Simulation summary

A Vac_Al-Ca_Al pair in wurtzite AlN in P6₃mc (spin magnetic moments of 1 and 2 μB in charge states -1 and -2, respectively, metastable in charge state -2) was studied in r²SCAN (remark: the spin is unsure; the pair isn't bound at some charges), where its mass-weighted lattice relaxation ΔQ between the -1 and -2 charge states equals 2.16 amu^½ Å and its max. atomic displacement, -1/-2 equals 0.25 Å.
Within HSE06 on r2SCAN geometries, an O atom (bonded to 3 Ga at 1.87 to 2.02 Å) in amorphous Ga-Zn-O with Ga:Zn = 5:1 (defect-free, melt-quenched sample 8) (remark: such values missed their lab check; a learned potential made the glass) is found to have a C_Q(¹⁷O) of 6.54 MHz.
Pb on Si's site in HfSiO4 in I41/amd (with the pure elements as reservoirs) was studied in r2SCAN with HSE06 band edges (remark: not converged with the cell's size; not checked against measurements), where its energy of defect formation with the Fermi level at the gap centre equals 9.56 eV and its q minimizing the formation energy E_f(q) at EF = Eg/2 above the VBM equals 0.00 e.
Within ωB97M-V//ωB97X-D3(BJ), the gas-phase ligand exchange CoCp2 + Al(CH3)3 → Co(CH3)Cp + Al(CH3)2Cp is found to have an Eckart tunneling correction at the highest TS on the quartet (S = 3/2) path, 100 °C of 1, an Eckart tunneling correction at the highest TS on the quartet (S = 3/2) path, 200 °C of 1, an Eckart tunneling correction at the highest TS on the quartet (S = 3/2) path, 300 °C of 1 and an Eckart tunneling correction at the highest TS on the quartet (S = 3/2) path, 400 °C of 1.
an added carbon atom in amorphous Ti₄₇N₃₃O₂₀ (single cell, most stable site, Ti neighbors at 2.07, 2.21, 2.26, 2.27, 2.31, 2.62 Å) was studied in r²SCAN (remark: a most stable site has a host atom moved to another place, and a lower one may have been missed; a learned potential made the glass), where its Bader effective charge of C equals -1.90 e, its approximate partial volume of C equals 2.1 Å^3 and its largest displacement of any host atom (here O) equals 3.27 Å.
Within r2SCAN+rVV10, the band of the rock of CH2 bonded to C and N (mixed with the rock of CH2 bonded to two C; bend of OH bonded to Si; the higher in wavenumber of 2 such; one mode per cell) at the reacting site after the step O-H* + SiMe3(NC4H8) → O-SiMe2(NC4H8)* + CH4 on amorphous SiO2 with 4.1 OH per nm² (1.5 nm² cell) (remark: not checked against measurements; one small patch, and a learned potential made the glass; the product may have lower forms) is found to have an IR band intensity per simulation cell (electric field along the surface normal) of 7.1 km/mol.
Within r²SCAN, Cu at the Σ5 (001) twist grain boundary in fcc Ir (substituting for Ir, 1.35 solute atoms per nm²) is found to have a shortest copper-iridium distance of 2.76 Å, a net atomic charge of the Cu solute from Bader analysis of 0.40 e and a grain boundary expansion relative to the clean boundary, measured along the boundary normal of -0.01 Å.
An ordered monolayer of the carboxylic acid C11H5F17O2 (R-COOH → RCOO* + ½ H2, R = 1H,1H,2H,2H-perfluorodecyl) on pristine (0001) facet of Co (3.17 × 10¹⁴ molecules/cm², 1 per cell) was studied in r2SCAN+rVV10 on rev-vdW-DF2 geometries (remark: this kind of calculation missed its lab check; such changes were mostly too negative), where its work function change upon coating equals 0.42 eV.